Simulation summary

* Hf-Ta-Zn compound HfTa2Zn3 (No. 123): DFT-LDA cell volume per atom 15.6 Å^3/atom
* Mg6Zn4Se2TeS7 (No. 6): hybrid DFT (HSE06) computed electronic band gap 1.98 eV
* TiPtSi2 (titanium platinum silicide) (No. 47), -1% uniaxial strain parallel to [010]: DFT (r2SCAN) lattice constant a 3.533 Å, b-axis length 3.764 Å, c-axis lattice parameter 4.256 Å, density 8.774 g/cm^3, mean nearest-neighbor separation 2.581 Å, shortest Ti–X distance (X in the first shell) 2.581 Å
* C14H8Se2 (No. 14), +2% biaxial (100) strain at constant perpendicular cell length: optB86b-vdW computed minimum direct energy gap 2.366 eV